At the r2SCAN+rVV10 level, P-6m2 NbN(10-10) on R3c LiNbO3(11-20) shows a shortest film–substrate distance of 2.02 Å and an interface dipole of 0.145 eV.

According to r2SCAN+rVV10, Pm-3m HfIr3(110) on F-43m ScPtSb(110) (remark: this method failed a lab check: work of separation) has an ideal work of separation (W_sep) of 3.49 J m-2.

According to r2SCAN+rVV10, Pnma SrZnO2(001) on Pnma LaBO3(011) has an ideal work of separation (W_sep) of 1.21 J m-2, a shortest film–substrate distance of 2.26 Å and an interface dipole of 1.94 eV.

At the r2SCAN+rVV10 level, 2L-CuBiP2Se6 (SG 148) (remark: this method failed a lab check: work of separation) shows a work of adhesion (W_ad) of 0.265 J m-2.

At the r2SCAN+rVV10 level, I41/a CaWO4(001) on R-3m GeSb2Te4(0001) shows an ideal work of separation (W_sep) of 0.281 J m-2, a shortest film–substrate distance of 3.22 Å and an interface dipole of 0.179 eV.

At the DFT-r2SCAN level, B2 HfCo [#221] shows a computed energy band gap of 0.00 eV.

At the r2SCAN+rVV10 level, hexagonal WN(10-10) deposited on orthorhombic W2C(101) shows an ideal work of separation (W_sep) of 3.47 J m-2, a shortest film–substrate distance of 2.00 Å and a junction contact potential of 0.774 eV.

As measured, CaAl2O4 (orthorhombic) has a density of 2.98 g/cm³ (single crystal). At the DFT-r2SCAN level, CaAl2O4 (monocalcium aluminate) [#11] shows a density of 3.63 g/cc, a decomposition energy ΔE_d (compound minus competing phases) of -11 meV per atom and a cohesion energy of 6.27 eV per atom.

At the r2SCAN+rVV10 level, orthorhombic PtSi(011) deposited on tetragonal NbIr(101) shows an ideal work of separation (W_sep) of 3.34 J m-2, a shortest film–substrate distance of 2.30 Å and a junction contact potential of 0.708 eV.

At the r2SCAN+rVV10 level, monolayer Bi2Se3 on Co(10-10) (remark: the sheet didn't stay whole) shows an unrelaxed interfacial cleavage energy of 2.88 J m-2, an interfacial spacing of 1.99 Å, a contact work function of 4.82 eV and a shift of the vacuum level caused by the 2D overlayer of 0.141 eV.

According to r2SCAN+rVV10, cubic Ag(111) deposited on trigonal GeO2(10-11) has a shortest film–substrate distance of 2.24 Å.

According to r2SCAN+rVV10 with HSE06 band edges, the cubic SrS(100)/cubic La2Zr2O7(110) heterojunction has a VBO (film − the substrate) of 1.40 eV and a CBO (film − the substrate) of -0.726 eV.

According to DFT-r2SCAN, CaAgSi2 [#63] has an average volume per atom of 19.8 Å3/atom.

At the r2SCAN+rVV10 level, orthorhombic ZrSi(111) deposited on hexagonal MgB2(10-11) shows an ideal work of separation (W_sep) of 2.19 J m-2, a shortest film–substrate distance of 2.03 Å and a junction contact potential of 0.597 eV.

At the r2SCAN+rVV10 level, rhombohedral TlBiS2(10-14) deposited on rhombohedral RbLuS2(10-14) shows an ideal work of separation (W_sep) of 0.916 J m-2, a shortest film–substrate distance of 2.71 Å and an interface dipole of 0.569 eV.

According to r2SCAN+rVV10, P63/mmc AlTi4N3(0001) on Imma SiB3(110) has a shortest film–substrate distance of 2.12 Å and an interface dipole of 0.772 eV.